| Compound | System | Theory | Remark | Result |
|---|---|---|---|---|
| the aqueous cleavage of the Si-O bond of Si(OH)3-OSiH3 (a cluster model of SiO2) by water (helped by HF) | 3 further explicit waters, etchant at 1 mol/L, associative path | ωB97M-V/SMD//B3LYP-D4 | this method missed its lab check; in ωB97M-V/SMD it lies below a neighboring minimum, so is no barrier from that side | G(TS2) − G(separated reactants) for H transfer at 25 °C 80.8 kJ mol⁻¹; TS3 free energy referenced to the free reactants (H transfer, 25 °C) 82.8 kJ mol⁻¹; fourth transition-state free energy with respect to infinitely separated reactants (silicon–oxygen bond cleavage, 25 °C) 77.8 kJ mol⁻¹ |
| H₃O⁺-mediated Si–O bond hydrolysis in Si(OSiH₃)₂(OH)–OSiH₃ (SiO₂ cluster model) in aqueous solution | 3 additional explicit water molecules, 1 M etchant, associative mechanism | r²SCAN-D4/SMD//B3LYP-D4 | this method missed its lab check; in ωB97M-V/SMD it lies below a neighboring minimum, so is no barrier from that side; probably too high, as the hydronium must stay beside the bond | G(TS2) − G(separated reactants) for H transfer at 25 °C 80.5 kJ mol⁻¹ |
| aqueous cleavage of the Si-O bond of Si(OH)2F-OSiH3 (a cluster model of SiO2) by water (helped by NH4⁺) | 3 additional explicit water molecules, 1 M etchant, associative mechanism | LC-ωPBE-D3(BJ)/SMD//B3LYP-D4 | this method missed its lab check; in ωB97M-V/SMD it lies below a neighboring minimum, so is no barrier from that side | G(TS2) − G(separated reactants) for H transfer at 25 °C 47.2 kJ mol⁻¹; TS3 free energy referenced to the free reactants (H transfer, 25 °C) 52.1 kJ mol⁻¹ |
| Hf-N bond breaking by aqueous H₃PO₄ etchant on surface-oxidized Hf nitride (surface cluster model Hf(OH)₃-NHHf(OH)₃) | pathway with the entering group first bound to the metal, at 1 M etchant with 3 more explicit waters | PBE0-D3(BJ)/SMD//B3LYP-D4 | this method missed its lab check; no saddle was found, so a constrained structure stands in for it; includes the metal's uptake of water; the metal may hold too few waters; forms with a further bridge, which can be much lower, were left out | Gibbs free energy of TS2 (Hf–N bond cleavage) relative to the separated reactants at 25 °C -122.7 kJ mol⁻¹ |
| H₃O⁺-mediated Ga–As bond hydrolysis in Ga(OH)₂(H₂O)–AsH₂ (GaAs cluster model) in aqueous solution | microsolvated by 4 additional H2O, c(etchant) = 1 mol/L, bond hydrolysis | LC-ωPBE-D3(BJ)/SMD//B3LYP-D4 | this method missed its lab check; no saddle was found, so a constrained structure stands in for it; in ωB97M-V/SMD it lies below a neighboring minimum, so is no barrier from that side; includes the metal's uptake of water; the metal may hold too few waters | Gibbs free energy of TS2 (Ga–As bond cleavage) relative to the separated reactants at 25 °C 0.8 kJ mol⁻¹ |
| Cl⁻-induced Mo–O bond scission in the MoO₃ model cluster MoO₂(OH)-OMoO₂OH in water | pathway with the entering group first bound to the metal, at 1 M etchant with 3 more explicit waters | PBE0-D3(BJ)/SMD//B3LYP-D4 | this method missed its lab check; the vibrations don't confirm a saddle; includes the metal's uptake of water; the metal may hold too few waters; forms with a further bridge, which can be much lower, were left out | Gibbs free energy of TS2 (Mo–O bond cleavage) relative to the separated reactants at 25 °C 5.2 kJ mol⁻¹ |
| Si–Si scission in SiH₂(SiH₃)-SiH₃ (Si cluster model) by HO₂⁻ in water without O–O scission | 3 additional explicit water molecules, 1 M etchant, associative mechanism | r²SCAN-D4/SMD//B3LYP-D4 | this method missed its lab check; no saddle was found, so a constrained structure stands in for it | ΔG‡ of TS2 (Si–Si scission, 25 °C) measured from the separated reactants 71.9 kJ mol⁻¹ |
| the aqueous cleavage of the Si-N bond of Si(OH)2-NH in the ring Si(OH)2NH(SiH2NH)3 (a cluster model of silicon nitride) by acid hydrolysis with H3O⁺ | 3 further explicit waters, etchant at 1 mol/L, associative path | r²SCAN-D4/SMD//B3LYP-D4 | this method missed its lab check; in ωB97M-V/SMD it lies below a neighboring minimum, so is no barrier from that side | G(TS2) − G(separated reactants) for H transfer at 25 °C 30.7 kJ mol⁻¹; ΔG(TS3, Si–N cleavage) vs. separated reactants at 25 °C 39.1 kJ mol⁻¹ |